{"formula": "PdCoNi₂", "sg": "F4̄3m", "xc": "AM05", "total magnetic moment per atom [μ_B/atom]": 0.8}
{"formula": "MnBiSbTe₄", "case": "two-dimensional structure", "xc": "rSCAN", "total magnetic moment per atom [μ_B/atom]": 0.7}